4H-SiC, molybdenum substitutional on silicon (Mo_{Si}), 4H polytype, charge 0, spin 1, on the quasi-cubic site of Si, about C3v symmetry, nucleus: Mo with 4 C at 2.02 to 2.07 Å, part of the defect and with the most spin | PBEsol on HSE06 geometries (remark: not checked against measurements) | ⁹⁵Mo quadrupolar coupling constant CQ: -1.08 MHz